First-principles data

compound & symmetry & system & method & calculated width of the largest electronic gap close to E$_{F}$ [eV] & calculated HOMO-LUMO gap [eV] \\
\hline
ScTaO4 & C2/c & La substituting for Sc, 1 in 4 & PBE & 3.789 & 3.789 \\